Computed values

compound  system  functional  remark  result
the reaction CH2CH(CH)O* + O* → CHCH(CH)O* + OH* on Ir(211)  -  harmonic transition-state theory on r²SCAN+rVV10//rev-vdW-DF2  the same calculation in rev-vdW-DF2 missed its lab check on barriers  base-10 logarithm of the per-site forward rate constant in s⁻¹ at 200 °C and unit coverages -3.5; base-10 logarithm of the per-site forward rate constant in s⁻¹ at 300 °C and unit coverages -0.6; base-10 logarithm of the per-site forward rate constant in s⁻¹ at 400 °C and unit coverages 1.5; 300 °C reverse rate constant per site at unit coverages, log10(k/s⁻¹) -2.3
the reaction PH* → H* + P* on Si-terminated MnP-type RhSi(011) (axes b < a < c)  -  harmonic transition-state theory on RPBE//rev-vdW-DF2  -  log10 of the forward rate coefficient in s⁻¹ at 200 °C 7.7; log10 of the forward rate coefficient in s⁻¹ at 300 °C 8.7; log10 of the forward rate coefficient in s⁻¹ at 400 °C 9.3; 300 °C reverse rate constant per site at unit coverages, log10(k/s⁻¹) 6.5
H transfer from HCOOH* to Me-amd* to form HMe-amd* and HCOO* on Cu(111)  HMe-amd: N,N'-dimethylacetamidine, Me-amd: N,N'-dimethylacetamidinate  harmonic transition-state theory on RPBE//rev-vdW-DF2  -  base-10 logarithm of the per-site forward rate constant in s⁻¹ at 200 °C and unit coverages 9.3; base-10 logarithm of the per-site forward rate constant in s⁻¹ at 300 °C and unit coverages 9.7; base-10 logarithm of the per-site forward rate constant in s⁻¹ at 400 °C and unit coverages 9.9; 300 °C reverse rate constant per site at unit coverages, log10(k/s⁻¹) 6.6
*HN(CH3)2 → *N(CH3)2 + *H on the Al/Rh-terminated RhAl(110) facet  -  harmonic transition-state theory on rev-vdW-DF2  this method missed its lab check on barriers  log10 of the forward rate coefficient in s⁻¹ at 200 °C 4.8; log10 of the forward rate coefficient in s⁻¹ at 300 °C 6.3; log10 of the forward rate coefficient in s⁻¹ at 400 °C 7.3; 300 °C reverse rate constant per site at unit coverages, log10(k/s⁻¹) 5.9; log10 of the probability of reaction per surface impingement from the gas at 300 °C -1.5
reaction Ru(cymene)(chd)* → Ru(cyclo[CH2CHCHCHCHCH])(cymene)* + H* on Ru(0001) precovered with 5.7 NH per nm²  1.59 nm² cell, chd: 1,3-cyclohexadiene, cymene: p-cymene  harmonic transition-state theory on RPBE//rev-vdW-DF2  may be too fast, as any rise to the separated fragments isn't counted; the reactant is unbound in this method, so this means little  log10 of the forward rate coefficient in s⁻¹ at 200 °C -0.9; log10 of the forward rate coefficient in s⁻¹ at 300 °C 1.3; log10 of the forward rate coefficient in s⁻¹ at 400 °C 2.9
Zn(C2H5)F* dissociation into ZnF* and C2H5* on W(110)  -  harmonic transition-state theory on rev-vdW-DF2  this method missed its lab check on barriers; an adsorbate has partly split; no saddle, as the path falls straight to the products; further bonds break past the saddle  log10 of the forward rate coefficient in s⁻¹ at 200 °C 12.2; log10 of the forward rate coefficient in s⁻¹ at 300 °C 12.0; log10 of the forward rate coefficient in s⁻¹ at 400 °C 11.8
loss of one Cl atom from adsorbed TiCl4 to the surface, forming TiCl3* and Cl*, on Si-terminated TiSi2 (C54) (111)  -  harmonic transition-state theory on rev-vdW-DF2  this method missed its lab check on barriers  log10 of the forward rate coefficient in s⁻¹ at 200 °C 10.0; log10 of the forward rate coefficient in s⁻¹ at 300 °C 10.5; log10 of the forward rate coefficient in s⁻¹ at 400 °C 10.8; 300 °C reverse rate constant per site at unit coverages, log10(k/s⁻¹) 9.2; log10 of the probability of reaction per surface impingement from the gas at 300 °C -0.1
cyclo[C(CH2CH3)CH2CH2CH2CH2](ads) → cyclo[C(CH2CH3)CH2CH2CH2CH](ads) + H(ads) over Al-terminated RuAl (100)  -  harmonic transition-state theory on r²SCAN+rVV10//rev-vdW-DF2  the same calculation in rev-vdW-DF2 missed its lab check on barriers  log10 of the forward rate coefficient in s⁻¹ at 200 °C 1.8; log10 of the forward rate coefficient in s⁻¹ at 300 °C 3.9; log10 of the forward rate coefficient in s⁻¹ at 400 °C 5.3; 300 °C reverse rate constant per site at unit coverages, log10(k/s⁻¹) 6.8